DFT results

| crystal | symmetry | method | mass per unit volume [g cm⁻³] | mean nearest-neighbour distance [Å] | lattice parameter a [Å] | b lattice parameter [Å] | lattice parameter c [Å] | conventional unit-cell parameter β [degrees] |
|---|---|---|---|---|---|---|---|---|
| InAu7O4 | C2/m | DFT-PBEsol | 11.97 | 2.060 | 6.998 | 6.381 | 9.863 | 101.1 |
| cadmium gallium tin antimonide CdGa2SnSb4 | Cm | DFT-PBEsol | 5.670 | 2.686 | 14.84 | 4.451 | 7.719 | 99.83 |